Calculated properties

Q: What does PET-OMat-S (machine-learned potential) give for Ba2NiAl (R3m, No. 160)?
A: The c11 is 21.53 GPa, the c12 is 15.35 GPa, the c13 is 0.59 GPa, the c33 is 4.36 GPa and the c44 is -7.27 GPa.